DFT results

r2SCAN+rVV10 predicts that SrPtBi3 (Pmn21) has a bare plasma frequency ω_pl of 3.55 eV, a Fermi velocity v_F (rms) of 5.62 ×10⁵ m/s, a bulk resistivity × electron mean free path of 24.7 ×10⁻¹⁶ Ω m², a smallest principal plasma frequency of 3.30 eV, a maximum plasma frequency of 3.77 eV and a product of bulk resistivity and mean free path (ρ_0λ) along the optimal axis of 23.7 ×10⁻¹⁶ Ω m². r2SCAN gives Mg2ScUN4 (P2/m) a 3d orbital population per Sc atom (occupied states) of 1.3, a VBM-referenced center of mass of the occupied Sc 3d partial DOS of -3.24 eV, a 6d orbital population per U atom (occupied states) of 1.9, a VBM-referenced center of mass of the occupied U 6d partial DOS of -4.19 eV, a 5f orbital population per U atom (occupied states) of 2.7 and a VBM-referenced center of mass of the occupied U 5f partial DOS of -1.63 eV. r2SCAN gives B4Mn2Sc (No. 71) an elastic constant C11 of 502 GPa, an elastic constant C12 of 72.3 GPa, an elastic constant C13 of 63.4 GPa, an elastic constant C22 of 356 GPa, an elastic constant C23 of 103 GPa and an elastic constant C33 of 480 GPa. r2SCAN predicts that Ga4Mn2Sc (No. 139) has a bulk elastic modulus of 92 GPa. r2SCAN predicts that Ba2Ca15Sr2 (No. 166) has a ΔH_f of 0.1 eV atom⁻¹. r2SCAN+U gives F12Mg3MnTl4 (No. 229) a principal component of the electric field gradient at the manganese site of 0.00 ×10²¹ V/m². r2SCAN predicts that CaIr2O6 (No. 62) has a 5d orbital population per Ir atom (occupied states) of 6.4, an iridium 5d band centre (filled states only, Fermi level at zero) of -4.39 eV, a 2p orbital population per O atom (occupied states) of 4.9 and an oxygen 2p band centre (filled states only, Fermi level at zero) of -4.30 eV. r2SCAN predicts that CaMnOS (No. 186) has a principal component of the electric field gradient at the sulfur site of -0.35 ×10²¹ V/m², an asymmetry parameter of the electric field gradient at S of 0.48, an absolute value of the nuclear quadrupole coupling constant of sulfur of 0.589 MHz and a position of the highest-frequency peak in the sulfur NQR spectrum of 0.306 MHz. r2SCAN+rVV10 gives GeH2Rb (No. 5) an energy separation between the two highest valence bands of 0.68 eV. r2SCAN gives Al3Hf2Ni (No. 166) a bulk elastic modulus of 140 GPa. r2SCAN+U gives NdNiO2 (P4/mmm) a principal component of the electric field gradient at the nickel site of 1.62 ×10²¹ V/m², an asymmetry parameter of the electric field gradient at Ni of 0.00, an absolute value of the nuclear quadrupole coupling constant of nickel of 6.34 MHz, a position of the highest-frequency peak in the nickel NQR spectrum of 3.17 MHz, a principal component of the electric field gradient at the oxygen site of 3.54 ×10²¹ V/m² and an asymmetry parameter of the electric field gradient at O of 0.40. r2SCAN gives Co2CrTi3 (No. 65) a wavelength at the reflectance minimum of 560 nm and a reflectance at the dip minimum of 52 %. r2SCAN+rVV10 predicts that Br4CaLa (No. 15) has a colour parameter L* of 47, an a* value of 6, a colour coordinate b* of 9 and a metric chroma C*_ab of 11. r2SCAN+rVV10 predicts that Bi2EuMg5Sb2 (No. 164) has a current spin polarization of 99 %. r2SCAN predicts that C2PSbTa4 (No. 187) has a volume per atom of 15 Å³ per atom. r2SCAN gives La2MgPd4Si3 (No. 115) a shortest Pd–Si bond length of 2.44 Å, a shortest Mg–Pd bond length of 2.56 Å and a shortest La–Pd bond length of 3.28 Å. HSE06 gives C14H13N3O3 (Cc) a calculated E_gap of 2.6 eV. r2SCAN gives Sc4PdAg3 (P4/mmm) a bulk elastic modulus of 96 GPa. r2SCAN gives As2CsGa2O7Rb (No. 44) a volume per atom of 19 Å³ per atom. r2SCAN predicts that Lu5O12Y3 (No. 24) has an effective mass of holes in the a direction of 3.8 m_e, a m_h* (∥ c) of 4.1 m_e and a hole eff. mass (b direction) of 5.7 m_e. r2SCAN predicts that Au2Ca3In3 (No. 189) has a volume per atom of 25 Å³ per atom. r2SCAN predicts that MgThZn4 (No. 191) has a worst-axis ρ_0λ of 17.6 ×10⁻¹⁶ Ω m². r2SCAN predicts that Al2Hf6Rh (No. 189) has a calculated E_gap of 0.0 eV. r2SCAN predicts that NiPt3Si4 (P21/m) has an interband contribution to ε_2 at 0.5 eV of 37, an interband contribution to ε_2 at 0.75 eV of 21, an interband contribution to ε_2 at 1 eV of 16, an interband contribution to ε_2 at 1.25 eV of 12, an interband contribution to ε_2 at 1.5 eV of 12 and an interband contribution to ε_2 at 2 eV of 14.